RbSnCl2I in No. 11, (110) slab, slab thickness = 9.2 Å by HSE12 => calculated electronic band gap 4.3 eV
X1-gadolinium oxyorthosilicate, As on the Si site (As_Si), on 1 of 4 sublattice sites by DFT-PBEsol => cell spin magnetic moment 55 Bohr magnetons, largest atomic spin magnetic moment 6.881 Bohr magnetons
indium bismuthide in No. 129 by optPBE-vdW => density of electronic states g(E) within roughly 0.4 eV on either side of the Fermi level 0.346 states/eV per atom
Pb3CdSSe3, neutral Se-on-S antisite in a sheet, 32-atom cell by DFT-PBEsol (remark: doubtful) => electron affinity (EA) 3.6 eV
Y8Ge3PS4 in No. 166, neutral native Ge interstitial (Ge_i), 32-atom cell, μi = μi(pure element) by r²SCAN+SOC => formation energy 2.4 eV
Co2AgAl3 in No. 123 by SevenNet-l3i5 (machine-learned potential) => second-order elastic constant C44 20.12 GPa, νH 0.369, polycrystalline longitudinal elastic wave velocity vl 5.043 km/s, polycrystalline transverse sound velocity 2.296 km/s, Debye temperature (elastic) 325.4 K
LaZnHfAs3 in No. 11, neutral native Zn interstitial (Zn_i), 24-atom cell, μi = μi(pure element) by DFT-HSE06 (remark: doubtful: it includes the strain energy of another functional's geometry) => formation energy 0.7 eV
Zr4InC2Se in No. 187, neutral Zr vacancy (V_Zr) (site 1 of 2), 32 atoms per supercell by DFT-r2SCAN => density of electronic states g(E) within roughly 0.4 eV on either side of the Fermi level 0.301 states/eV per atom